Computed values

the reaction cyclo[CH(O)CH2CH2CHCHCH2CH2CH]* → cod* + O* on Rh(211) (cod: 1,5-cyclooctadiene) was studied in r2SCAN+rVV10//rev-vdW-DF2 (remark: not checked against measurements; the slab's lower magnetic state isn't used), where its ΔE_rxn (species adsorbed separately) equals -0.75 eV. Within r2SCAN+rVV10//rev-vdW-DF2, the reaction Ru(C6H6)(tmm)(g) + 10/3 HCHO(g) → Ru(s) + 5 C2H2(g) + 10/3 CO(g) + 13/3 H2(g) (tmm: trimethylenemethane) (remark: this method missed its lab check, putting depositions too far uphill) is found to have a reaction energy (electronic) of 12.46 eV, a reaction free energy ΔG(T = 200 °C, pi = 1 bar for each gas) of 5.34 eV, a reaction free energy ΔG(T = 300 °C, pi = 1 bar for each gas) of 4.11 eV and a reaction free energy ΔG(T = 400 °C, pi = 1 bar for each gas) of 2.86 eV.